| Formula | System | Theory | Remark | Result |
|---|---|---|---|---|
| amorphous SiO2 with 4.1 OH per nm² | reaction O-H* + (O)2SiHCl* → (O)3SiH* + HCl (later ligand exchange; following O-H* + SiHCl3 → O-SiHCl2* + HCl and then O-H* + O-SiHCl2* → (O)2SiHCl* + HCl; the grafted Si is bonded to two O of the surface), 1.45 nm² cell | rev-vdW-DF2//r2SCAN+rVV10 | r2SCAN+rVV10 missed its lab check on barriers; may be largely strain; one patch of a glass that a learned potential made | activation energy E_a 2.02 eV; activation energy of the reverse reaction starting from the adsorbed products 0.40 eV |
| otherwise H-covered Si(001)-2×1 | reaction Br* + H* → HBr(g) (recombinative desorption) at the two atoms of one dimer (Si-Br and Si-H), 2.36 nm² cell | RPBE//r2SCAN+rVV10 | r2SCAN+rVV10 missed its lab check on barriers; a lower path may exist | activation energy E_a 2.68 eV; activation energy of the reverse reaction starting from the adsorbed products 0.16 eV; energetic span of the reaction path, desorption included (largest rise from any state to a later one) 2.68 eV |
| Si0.5Ge0.5(100)(2×1) with one F per dimer atom | etch step (*Si)GeF3 + *Si-F → *Si + *Si + GeF4(g) (GeF4 leaving, with a neighbour's F; once the site has reacted with 2 F2), Ge site, starting bonds (Å): F 1.70, F 1.74, F 1.75, Si 2.38, cell 1.22 nm² | rev-vdW-DF2//r2SCAN+rVV10 | r2SCAN+rVV10 missed its lab check on barriers; a higher saddle may lie on the way; a lower path may exist; one random arrangement of the alloy; other bonds change too; the saddle covers only a later part of the step | energy barrier 2.26 eV; effective barrier including desorption, defined as the largest rise from any state to a later state 2.26 eV |